Task: estimate the DFT (r2SCAN) result for cubic Fe1 Te2(100) (Pa-3) (slab: large).
Answer: adsorption energy of O by r2SCAN 1.23 eV

Q: What does DFT (r2SCAN) give for Ti3GeO (Cmcm)?
A: The elongation of the equilibrium shape is 1.34, the flatness of the equilibrium shape is 1.08, the share of the equilibrium shape on its main form of face is 57 %, the mean surface energy of the equilibrium shape is 1.66 J/m², the formation energy of a 5 nm particle is -1.357 eV per atom and the sphericity of the equilibrium shape is 0.89.